Formula & Symmetry & System & Method & Electron affinity [eV] & lab value \\
\hline
ZnSe & No. 160 & (11-20) slab, 8.0 Å thick film & optB88-vdW & 3.67 & ZnSe (F-43m): electron affinity = 3.9 eV \\
Rb2PdF6 & No. 225 & (111) slab, 4.9 Å thick film & r2SCAN & 4.37 & - \\